Computed values

Ba2MgIn2As4 [C2/m] was studied in r²SCAN+rVV10, where its mean Bader charge (Ba) equals 1.34 e, its mean Bader charge (Mg) equals 1.61 e, its mean Bader charge (In) equals 0.69 e and its mean Bader charge (As) equals -1.42 e.
LaCoC2 [Amm2] was studied in r2SCAN meta-GGA, where its mean Bader charge (La) equals 1.68 e, its mean Bader charge (Co) equals 0.15 e and its mean Bader charge (C) equals -0.92 e.
SmCoGe [Pnma] was studied in r2SCAN meta-GGA, where its mean Bader charge (Sm) equals 1.38 e, its mean Bader charge (Co) equals -0.41 e and its mean Bader charge (Ge) equals -0.97 e.
Within r2SCAN meta-GGA, Na2Si3O7 [P2_1/c] is found to have a mean Bader charge (Na) of 0.90 e, a mean Bader charge (Si) of 3.34 e and a mean Bader charge (O) of -1.69 e.
Mn3Pt [P-4m2] was studied in r2SCAN meta-GGA, where its mean Bader charge (Mn) equals 0.54 e and its mean Bader charge (Pt) equals -1.61 e.
Sc3HfPt4 [Pmmm] was studied in r2SCAN meta-GGA, where its mean Bader charge (Sc) equals 1.68 e, its mean Bader charge (Hf) equals 1.86 e and its mean Bader charge (Pt) equals -1.73 e.
Within r²SCAN+U, PrCrTeO6 [P-31c] is found to have a mean Bader charge (Pr) of 2.38 e, a mean Bader charge (Cr) of 1.89 e, a mean Bader charge (Te) of 3.43 e and a mean Bader charge (O) of -1.28 e.
SrAu4In2Al [R-3m] was studied in r2SCAN meta-GGA, where its mean Bader charge (Sr) equals 1.45 e, its mean Bader charge (Au) equals -1.09 e, its mean Bader charge (In) equals 0.55 e and its mean Bader charge (Al) equals 1.80 e.
YPd4Zn8 [I4/mmm] was studied in r2SCAN meta-GGA, where its mean Bader charge (Y) equals 1.75 e, its mean Bader charge (Pd) equals -0.74 e and its mean Bader charge (Zn) equals 0.15 e.
Within r2SCAN meta-GGA, Mg3Sb [I4/mmm] is found to have a mean Bader charge (Mg) of 0.93 e and a mean Bader charge (Sb) of -2.78 e.
Within r2SCAN meta-GGA, Sr2CaLa [P4mm] is found to have a mean Bader charge (Sr) of 0.43 e, a mean Bader charge (Ca) of 0.32 e and a mean Bader charge (La) of -1.18 e.
Within r2SCAN meta-GGA, ScMgAl4 [F-43m] is found to have a mean Bader charge (Sc) of 1.39 e, a mean Bader charge (Mg) of 1.55 e and a mean Bader charge (Al) of -0.74 e.
La4BiNSe2 [Cmcm] was studied in r²SCAN+rVV10, where its mean Bader charge (La) equals 1.60 e, its mean Bader charge (Bi) equals -1.71 e, its mean Bader charge (N) equals -1.70 e and its mean Bader charge (Se) equals -1.49 e.
Sc3MoAl8 [R3m] was studied in r2SCAN meta-GGA, where its mean Bader charge (Sc) equals 1.38 e, its mean Bader charge (Mo) equals -0.53 e and its mean Bader charge (Al) equals -0.45 e.
Ba2YMgTe5 [Cmc2_1] was studied in r²SCAN+rVV10, where its mean Bader charge (Ba) equals 1.41 e, its mean Bader charge (Y) equals 1.85 e, its mean Bader charge (Mg) equals 1.59 e and its mean Bader charge (Te) equals -1.25 e.
La2Rh5Cu5 [Pmmm] was studied in r2SCAN meta-GGA, where its mean Bader charge (La) equals 1.61 e, its mean Bader charge (Rh) equals -0.56 e and its mean Bader charge (Cu) equals -0.08 e.
Within r²SCAN+rVV10, PtHI [Ama2] is found to have a mean Bader charge (Pt) of 0.06 e, a mean Bader charge (H) of -0.02 e and a mean Bader charge (I) of -0.04 e.
Within r²SCAN+rVV10, CsAg2TaS4 [Ama2] is found to have a mean Bader charge (Cs) of 0.86 e, a mean Bader charge (Ag) of 0.36 e, a mean Bader charge (Ta) of 1.98 e and a mean Bader charge (S) of -0.89 e.
HfNi12Zn3 [P4/mmm] was studied in r2SCAN meta-GGA, where its mean Bader charge (Hf) equals 1.59 e, its mean Bader charge (Ni) equals -0.21 e and its mean Bader charge (Zn) equals 0.31 e.
Y2PtAu [Pmc2_1] was studied in r2SCAN meta-GGA, where its mean Bader charge (Y) equals 1.73 e, its mean Bader charge (Pt) equals -1.87 e and its mean Bader charge (Au) equals -1.59 e.
Within r²SCAN+rVV10, La2Te [I4/mmm] is found to have a mean Bader charge (La) of 0.79 e and a mean Bader charge (Te) of -1.58 e.
Ba3U2O7 [C2] was studied in r²SCAN+U, where its mean Bader charge (Ba) equals 1.55 e, its mean Bader charge (U) equals 2.50 e and its mean Bader charge (O) equals -1.38 e.
Within r2SCAN meta-GGA, Pd4AgGa [Cmmm] is found to have a mean Bader charge (Pd) of -0.18 e, a mean Bader charge (Ag) of 0.08 e and a mean Bader charge (Ga) of 0.66 e.
Cs2UO4 [I4/mmm] was studied in r2SCAN meta-GGA, where its mean Bader charge (Cs) equals 0.85 e, its mean Bader charge (U) equals 2.96 e and its mean Bader charge (O) equals -1.17 e.